First-principles data

Compound, Case, Theory, Remark, Stable charge with the Fermi level at the VBM of GaN [e], Stable charge with the Fermi level at the CBM of GaN [e]
F_N defect near the interface of SiO2 with the polar faces of GaN, "3.2 Å deep in GaN, interface 1, Ga-face (0001) GaN/SiO2", TASK, one site in one model; shallow levels aren't counted, 2, 0.00
N vacancy close to the GaN(1-100)/Si3N4 interface, "d = 1.3 Å from interface 2 into a-Si3N4, local coordination 3 × Si", r2SCAN, one site in one model; shallow levels aren't counted; the defect moves or rebonds away from this site, 3, 1